Simulation summary

When a (11-20)-oriented FeLa surface (R-3m) (7.9 Å slab) is calculated with DFT-HSE06 (remark: doubtful: it includes the strain energy of another functional's geometry), the surface energy per unit area is 0.86 J/m2.
When a (10-10)-oriented Al3Co2Ti3 surface (P-62m) (17.4 Å slab) is calculated with WC (remark: doubtful: it includes the strain energy of another functional's geometry), the surface energy per unit area is 2.65 J/m2.
When a neutral Si vacancy (next to 2 Ge and 2 Si) in SiGe (R3) (32-atom cell, Si-rich) is calculated with r²SCAN+SOC (remark: doubtful: it includes the strain energy of another functional's geometry), the defect formation energy is 1.70 eV.
We ran SevenNet-l3i5 (machine-learned potential) on Sn2Sr3BaO8 (Cm) and found that its largest normal-mode wavenumber at the simulation cell's Brillouin-zone center is 680.7 1/cm and its alloy formation enthalpy from the Cmce parent compounds Sr2SnO4 and Ba2SnO4 is 11.94 meV atom⁻¹.
We ran r²SCAN+rVV10 on neutral antisite iodine on the bromine sublattice (I_Br) (5-fold site) in MoRb2Br5I (I4mm) (calculated in a cell of 36 atoms) and found that its average DOS within approximately ±0.4 eV of the Fermi level is 0.386 states/eV per atom, its spin polarization near E_F is 96.46 %, its net spin magnetisation per cell is 8 μ_B and its maximum local spin moment is 1.722 μ_B.
When CuHf3 (P4/mmm) is calculated with BEEF-vdW, the average DOS within approximately ±0.4 eV of the Fermi level is 0.923 states/eV per atom.
When a (100)-oriented Zn3Cd2S4Se surface (Imm2) (3.9 Å slab) is calculated with r²SCAN+rVV10, the electron affinity is 3.44 eV.
When Pt3BaAs (Cmcm) is calculated with MACE-MPA-0 (machine-learned potential), the bulk modulus is 112 GPa.
When V5WRu4 (P4/mmm) is calculated with DFT-PBEsol, the min. optical phonon freq. at Γ (imag. as negative) is 65.78 1/cm.
We ran DFT-r2SCAN on a neutral native aluminum interstitial (Al_i) in AlAg7 (Fm-3m) (calculated in a cell of 32 atoms) and found that its average DOS within approximately ±0.4 eV of the Fermi level is 0.270 states/eV per atom.
When LuPd2Au2 (C2/m) is calculated with DFT-HSE06 (remark: doubtful: it includes the strain energy of another functional's geometry), the alloy formation enthalpy from the I4/m parent compounds LuPd4 and LuAu4 is -33.04 meV atom⁻¹.
We ran DFT-PBEsol on iron incorporated on the platinum sublattice (Fe_Pt) in Al2CuPt2 (P4/mbm) (on 1 of 12 sublattice sites) and found that its substitution energy is 1.75 eV.